Computed values

[RPBE ΔSCF on r2SCAN+rVV10 geometries] clean Mo(110) surface, surface Mo atom (bonded to 10 Mo, and to Hf of the adsorbate; level with the adsorbate-free surface's top heavy atom; one of 2 alike) beside intact adsorbed HfCp(NMe2)3, surface coverage 0.89 nm⁻² (remark: its lab check passed, but had no case like this; partly dissociated, with a bond stretched by over 18%): Mo 3d5/2 BE (vs. EF, one-point calibration to experiment) = 227.49 eV, Mo 3d5/2 core-level shift with respect to the substrate line = -0.40 eV